First-principles data

Within r2SCAN, quasi-harmonic to first order, CaAs2O6 [P-31m] is found to have a c-axis CTE at 300 K (r2SCAN) of 8.1 ppm/K.